Relaxed structures from a DFT study of the aqueous cleavage of the Si-O bond of Si(OSiH3)(OH)F-OSiH3 (a cluster model of SiO2) by HF2⁻ with NH4⁺; 3 further explicit waters, its parts already together

They can include metastable forms and fragments. Learned potentials proposed many of the starting structures.

The reactants' complex (3 F, 18 H, 1 N, 6 O and 3 Si atoms, singlet), relaxed in B3LYP-D4 in a continuum of water:
31
pbc="F F F"
O -0.466 0.081 -1.868
Si 0.416 1.419 -1.689
F -0.179 2.464 -2.756
O 1.971 1.206 -2.045
Si 3.557 1.22 -1.583
O 0.255 2.104 -0.237
Si -0.401 2.077 1.278
F 0.367 -1.99 -0.809
F -3.227 -1.738 0.921
N -3.22 -0.012 -1.111
O 1.982 -0.721 0.866
O -1.071 -2.654 1.14
O 0.453 -1.498 2.982
H -0.131 -0.799 -1.455
H 3.695 1.877 -0.263
H 4.055 -0.172 -1.521
H 4.316 1.977 -2.604
H 0.695 2.086 2.272
H -1.24 3.286 1.443
H -1.231 0.861 1.439
H -2.117 -2.199 1.043
H -3.826 -0.332 -1.873
H -3.267 -0.688 -0.302
H -2.236 0.049 -1.449
H -3.531 0.917 -0.807
H 2.877 -1.09 0.841
H 1.468 -1.237 0.195
H -0.586 -2.227 1.909
H -0.521 -2.411 0.317
H 0.06 -0.727 3.418
H 1.081 -1.131 2.307

The products' complex (3 F, 18 H, 1 N, 6 O and 3 Si atoms, singlet), relaxed in B3LYP-D4 in a continuum of water:
31
pbc="F F F"
O 1.001 -1.26 -0.528
Si -0.162 -1.873 0.482
F -0.024 -3.408 1.042
O -1.454 -0.964 1.03
Si -1.73 -0.087 2.408
O -1.21 0.986 -2.299
Si -0.434 2.161 -1.424
F -1.098 -2.438 -0.813
F 0.785 -1.362 1.842
N 3.066 0.465 0.045
O -3.193 -0.287 -1.052
O 2.293 0.731 2.763
O 0.492 -0.991 -3.189
H 0.804 -1.289 -1.498
H -3.097 0.467 2.273
H -1.667 -0.959 3.605
H -0.769 1.029 2.555
H 0.927 2.285 -1.995
H -0.347 1.791 0.009
H -1.138 3.464 -1.541
H -3.831 0.322 -0.65
H 3.98 0.013 -0.059
H -0.19 -0.303 -3.003
H 3.035 1.298 -0.552
H 2.915 0.733 1.042
H -1.998 0.538 -1.874
H 1.672 0.001 2.559
H 2.297 -0.205 -0.225
H 0.01 -1.718 -3.612
H -2.659 -0.632 -0.3
H 1.723 1.49 2.96

The reactants' complex (3 F, 18 H, 1 N, 6 O and 3 Si atoms, singlet), relaxed in B3LYP-D4 in a continuum of water:
31
pbc="F F F"
O 0.731 1.143 -2.362
Si -0.693 1.538 -1.735
F -1.342 2.581 -2.777
O -0.597 2.268 -0.296
Si 0.119 3.4 0.671
O -1.72 0.309 -1.572
Si -2.721 -0.835 -2.219
F 2.26 -0.242 -0.975
F -0.911 -2.471 -0.211
N -1.038 -0.332 1.498
O 1.712 0.274 1.51
O 1.431 -2.573 -0.398
O 2.19 -2.35 2.189
H 1.375 0.569 -1.814
H 1.576 3.438 0.411
H -0.477 4.726 0.386
H -0.142 3.018 2.076
H -3.647 -0.162 -3.163
H -1.937 -1.851 -2.954
H -3.499 -1.448 -1.124
H 0.204 -2.525 -0.327
H -1.368 -0.611 2.428
H -0.046 -0.007 1.561
H -1.083 -1.15 0.848
H -1.629 0.425 1.143
H 2.201 1.026 1.875
H 1.992 0.182 0.557
H 1.739 -2.637 0.548
H 1.762 -1.665 -0.699
H 1.511 -2.663 2.806
H 2.047 -1.375 2.12

An intermediate (3 F, 18 H, 1 N, 6 O and 3 Si atoms, singlet), relaxed in B3LYP-D4 in a continuum of water:
31
pbc="F F F"
O 1.902 -1.633 0.385
Si 0.88 -0.339 0.684
F -0.417 -1.277 0.149
O 0.566 0.793 -0.531
Si 1.314 2.25 -0.846
O 0.124 -0.104 2.158
Si 0.599 0.684 3.537
F 2.234 0.611 1.218
F -2.295 -1.174 -2.907
N -2.423 0.651 -0.702
O -2.67 -0.427 1.903
O 0.062 -0.722 -2.921
O 1.485 -2.841 -2.066
H 2.834 -1.455 0.578
H 2.728 2.056 -1.237
H 0.569 2.83 -1.989
H 1.217 3.163 0.314
H 1.828 0.083 4.104
H -0.514 0.517 4.502
H 0.809 2.13 3.291
H -1.272 -1.01 -2.932
H -2.609 -0.048 -1.442
H -1.411 0.857 -0.712
H -2.666 0.267 0.24
H -2.958 1.505 -0.889
H -1.699 -0.389 2.055
H -3.053 0.148 2.582
H 0.588 -1.542 -2.707
H 0.207 -0.14 -2.144
H 1.7 -2.482 -1.171
H 2.342 -2.962 -2.504

An intermediate (3 F, 18 H, 1 N, 6 O and 3 Si atoms, singlet), relaxed in B3LYP-D4 in a continuum of water:
31
pbc="F F F"
O -0.156 1.476 0.124
Si 0.911 0.607 1.027
F 1.896 1.949 1.288
O 0.669 0.332 2.635
Si 1.026 1.054 4.075
O -0.071 -0.973 0.751
Si -1.014 -1.754 1.906
F 2.126 -0.148 0.235
F 0.128 -1.947 -1.406
N 1.802 -0.342 -2.808
O -2.181 -1.29 -2.499
O 0.886 2.275 -2.295
O -2.581 0.555 -0.532
H -1.03 1.068 -0.123
H 0.372 0.246 5.131
H 0.499 2.439 4.113
H 2.49 1.073 4.301
H -1.756 -2.785 1.144
H -0.172 -2.409 2.928
H -1.962 -0.806 2.524
H 0.017 -1.431 -0.244
H 1.469 0.645 -2.683
H 2.754 -0.427 -2.438
H 1.167 -0.996 -2.289
H 1.811 -0.58 -3.805
H -1.321 -1.622 -2.138
H -2.784 -2.048 -2.461
H 0.456 2.09 -1.426
H 0.167 2.564 -2.877
H -2.517 -0.105 -1.269
H -3.102 1.289 -0.892
